DFT results

SevenNet-0 (machine-learned potential) run on monoclinic ZnGaAlS2O2 (#5) finished: B_0 = 54 GPa
PET-OMAD-S (machine-learned potential) run on Hf5AlC2 (P-6m2) finished: B_0 = 121 GPa
DFT-PBEsol run on cubic caesium lithium sulphate (CsLiSO4) (#216) finished: B_0 = 40 GPa
PET-OMat-S+D3(BJ) (machine-learned potential) run on trigonal B2Ga4As3Sb3 (#156) finished: B_0 = 64 GPa
DFT-PBEsol run on tetragonal WTi4C5 (#87) finished: B_0 = 298 GPa
SevenNet-l3i5 (machine-learned potential) run on tetragonal PtCuAl2 (#119) finished: B_0 = 153 GPa
DFT-PBEsol run on RhAlCu6 (P4/mmm) finished: B_0 = 173 GPa
PET-OMat-S (machine-learned potential) run on tetragonal Pb3MgSe4 (#123) finished: B_0 = 47 GPa
PET-OMAD-S+D3(BJ) (machine-learned potential) run on trigonal CaAg2Se2 (#164) finished: B_0 = 66 GPa
DFT-PBEsol run on orthorhombic V6Mo3ZnRu2 (#71) finished: B_0 = 239 GPa
MACE-MPA-0 (machine-learned potential) run on trigonal VWN (#157) finished: B_0 = 231 GPa
PET-MAD-S 1.6+D3(BJ) (machine-learned potential) run on tetragonal ordered Rb0.5Na0.5MgP (#99) finished: B_0 = 27 GPa
PET-OMat-S (machine-learned potential) run on cubic LiHfIrSn (#216) finished: B_0 = 144 GPa
DFT-PBEsol run on monoclinic NaCd2AlSe3S (#8) finished: B_0 = 44 GPa
DFT-PBEsol run on orthorhombic vanadium monohydride (VH) (#66) finished: B_0 = 198 GPa
DFT-r2SCAN run on Ti2CrN (P-3m1) finished: B_0 = 133 GPa